Computed values

Ga₄Cu₄Zr₃ (No. 71)
functional: r2SCAN meta-GGA
G-modulus: 75.5 GPa
elastic modulus: 191 GPa
Poisson's ratio ν: 0.26
ρ_calc: 7.72 g cm⁻³
bulk modulus B: 135 GPa
elastic anisotropy (universal index): 0.32

InPd₄Sr₂Si₃ (No. 115)
functional: r2SCAN meta-GGA
ε2^inter(0.5 eV): 77
ε2^inter(0.75 eV): 49
ε2^inter(1 eV): 36
ε2^inter(1.25 eV): 23
ε2^inter(1.5 eV): 18
ε2^inter(2 eV): 13

Cu2Co(AsO4)2 (P-1)
functional: HSE06 hybrid DFT
maximum magnitude of the atomic-sphere moment μ(Co): 2.56 Bohr magnetons
maximum magnitude of the atomic-sphere moment μ(Cu): 0.77 Bohr magnetons

Pd₁₂VSb₃ (No. 123)
functional: r2SCAN meta-GGA
heat of formation: -0.34 eV/atom